Compound & Symmetry & System & Functional & Result \\
\hline
Hf$_8$Ti$_8$C$_7$N$_8$ & #166 & - & PBEsol & G 180 GPa; E 437 GPa \\
BaTeCl & #64 & - & r²SCAN+rVV10 & calculated E$_{gap}$ 1.09 eV \\
AgInI$_2$ & #140 & H$_{i}$ center & r²SCAN+rVV10, against HSE06's band edges & depth of the donor charge transition level from the CBM 0.57 eV; acceptor energy level E$_A$ measured from the top of the valence band 0.51 eV; deepest defect transition level, from the nearer of the VBM and CBM 0.51 eV \\
Hf$_5$Sn$_2$B$_8$ & #187 & - & r2SCAN & particle elongation (Gibbs–Wulff construction) 1; flatness of the Wulff polyhedron 5.27; surface area fraction of the dominant form on the equilibrium crystal shape 70 %; area-averaged γ of the equilibrium crystal shape (ECS) 1.06 J/m2; nanoparticle formation energy (size 5 nm) -0.720 eV atom⁻¹; sphericity of the Wulff shape 0.61 \\
SrTi2O4 & Cmcm & - & HSE06 & calculated direct band gap 2.06 eV; density 5.04 g/cm3; energy relative to competing phases 32 meV/atom \\
ordered CsIn$_{0.25}$Ga$_{0.75}$Se$_2$ & #9 & - & HSE06 & calculated E$_{gap}$ 2.76 eV \\
ZnFe2(AsO3)2(OH)2 & C2/m & - & r²SCAN+U & G 22 GPa; E 57 GPa \\
IrF$_3$ (iridium(III) fluoride) & #204 & - & r²SCAN+rVV10 & magnetization M 0.00 μB/atom \\
PdCd$_{15}$Ge$_8$Si$_8$P$_{32}$ (101) & #81 & - & r2SCAN & E$_{surf}$ 0.77 J/m2 \\
TaBN & P-3m1 & - & r²SCAN+D4 & magnetization M 0.00 μB/atom \\
CdPtO$_2$(OH)$_2$ & #14 & - & r²SCAN+rVV10 & bulk modulus B 166 GPa \\
G-phase Zr$_6$Pd$_{16}$Si$_7$ & - & - & r2SCAN & formation energy from the elements -0.83 eV atom⁻¹ \\